Calculated properties

Within r2SCAN, silica [P3121, #152] (low-quartz structure, uniaxial strain ⊥ (10-10), laterally clamped) is found to have a distance between the Si-O neighbours that the load stretches most (at 0% tensile strain) of 1.617 Å, a distance between the Si-O neighbours that the load stretches most (at 1.2% tensile strain) of 1.617 Å, a distance between the Si-O neighbours that the load stretches most (at 3% tensile strain) of 1.617 Å, a distance between the Si-O neighbours that the load stretches most (at 6% tensile strain) of 1.620 Å, a distance between the Si-O neighbours that the load stretches most (at 7.5% tensile strain) of 1.623 Å and a distance between the Si-O neighbours that the load stretches most (at 9% tensile strain) of 1.627 Å.